Computed values

At the r2SCAN+rVV10 level, tetragonal P42/nmc Hf0.5Zr0.5O2 with La and P substituting 3.12% and 3.12% of the cations, respectively (0 GPa, Hf15Zr15LaPO64 quasirandom supercell, single configuration) (remark: this method missed its lab check) shows an E − E_Pca2_1 of -25.4 meV per formula unit. According to PBEsol, tetragonal (P42/nmc) Hf0.5Zr0.5O2 with Tm on 12.5% of the cation sites and compensating vacancies on 3.12% of the O sites (stress-free, one quasi-random Hf14Zr14Tm4O62 cell) (remark: the same calculation in r2SCAN+rVV10 missed its lab check) has an E − E_Pca2_1 of -14.6 meV per formula unit. At the HSE06 on r2SCAN+rVV10 geometries level, antipolar orthorhombic (Pbca) HfO2 with N on 1.56% of the anion sites and F on 1.56% of the anion sites (fully relaxed Hf32O62NF supercell) (remark: not checked against measurements) shows an E − E_Pca2_1 of -11.8 meV per formula unit. According to r2SCAN, Mg:Hf0.25Zr0.75O2 in the antipolar Pbca phase, 3.12 cation% Mg, with compensating V_O on 1.56% of O sites (0 GPa, Zr24Hf7MgO63 quasirandom supercell, single configuration) (remark: not checked against measurements) has an E − E_Pca2_1 of -8.6 meV per formula unit. At the PBEsol level, monoclinic (P21/c) ZrO2 with La on 3.12% of the cation sites and Cl on 1.56% of the anion sites (stress-free, one quasi-random Zr31LaO63Cl cell) (remark: not checked against measurements) shows an E − E_Pca2_1 of -47.9 meV per formula unit. According to PBEsol, the monoclinic P21/c phase of HfO2 with 6.25 cat.% La, a compensating O-vacancy site fraction of 1.56% and an uncompensated one of 3.12% (0 GPa, Hf30La2O61 quasirandom supercell, single configuration) (remark: not checked against measurements) has an E − E_Pca2_1 of -29.3 meV per formula unit. According to HSE06 on r2SCAN+rVV10 geometries, antipolar orthorhombic (Pbca) ZrO2 with S on 3.12% of the anion sites (stress-free, Zr32O62S2 cell) (remark: not checked against measurements) has an E − E_Pca2_1 of -17.4 meV per formula unit. At the PBEsol level, Se-substituted tetragonal Hf0.5Zr0.5O2 (P42/nmc) with Se on 3.12% of the anion sites (0 GPa, Hf16Zr16O62Se2 quasirandom supercell, single configuration) (remark: the same calculation in r2SCAN+rVV10 missed its lab check; the tetragonal cell is distorted, and is tetragonal only on average) shows an E − E_Pca2_1 of 26.7 meV per formula unit. According to r2SCAN+rVV10, nitrogen- and chlorine-codoped monoclinic ZrO2, space group P21/c, with N on 3.12% and Cl on 3.12% of anion sites (fully relaxed Zr32O60N2Cl2 supercell) (remark: not checked against measurements) has an E − E_Pca2_1 of -45.0 meV per formula unit. At the r2SCAN level, tetragonal (P42/nmc) HfO2 with Al on 12.5% of the cation sites, Si on 6.25% of the cation sites and compensating vacancies on 3.12% of the O sites (stress-free, one quasi-random Hf26Al4Si2O62 cell) (remark: the same calculation in r2SCAN+rVV10 missed its lab check; the tetragonal cell is distorted, and is tetragonal only on average) shows an E − E_Pca2_1 of -86.7 meV per formula unit. According to r2SCAN+rVV10, monoclinic (P21/c) ZrO2 with Ba on 6.25% of the cation sites and Ta on 12.5% of the cation sites (stress-free, one quasi-random Zr26Ta4Ba2O64 cell) (remark: not checked against measurements) has an E − E_Pca2_1 of -38.6 meV per formula unit. According to LDA, antipolar orthorhombic (Pbca) HfO2 with Si on 3.12% of the cation sites and Ti on 3.12% of the cation sites (stress-free, one quasi-random Hf30SiTiO64 cell) (remark: not checked against measurements) has an E − E_Pca2_1 of -7.4 meV per formula unit. According to HSE06 on r2SCAN+rVV10 geometries, tetragonal (P42/nmc) ZrO2 with Sr on 3.12% of the cation sites and Nb on 6.25% of the cation sites (stress-free, one quasi-random Zr29Nb2SrO64 cell) (remark: the same calculation in r2SCAN+rVV10 missed its lab check) has an E − E_Pca2_1 of 17.1 meV per formula unit. According to PBEsol, monoclinic (P21/c) Hf0.5Zr0.5O2 with Sc on 6.25% of the cation sites and P on 6.25% of the cation sites (stress-free, one quasi-random Hf14Zr14Sc2P2O64 cell) (remark: not checked against measurements) has an E − E_Pca2_1 of -58.4 meV per formula unit. At the HSE06 on r2SCAN+rVV10 geometries level, antipolar orthorhombic (Pbca) ZrO2 with Ca on 3.12% of cation sites, compensating vacancies on 1.56% and uncompensated vacancies on 3.12% of O sites (0 GPa, Zr31CaO61 quasirandom supercell, single configuration) (remark: not checked against measurements) shows an E − E_Pca2_1 of -4.3 meV per formula unit. According to LDA, monoclinic (P21/c) HfO2 with Y on 12.5% of the cation sites and compensating vacancies on 3.12% of the O sites, with the dopants filling adjacent cation planes in turn, normal to the polar phase's c axis (stress-free, Hf28Y4O62 cell) (remark: not checked against measurements; a more distorted form of the stress-free polar phase is lower) has an E − E_Pca2_1 of -23.4 meV per formula unit.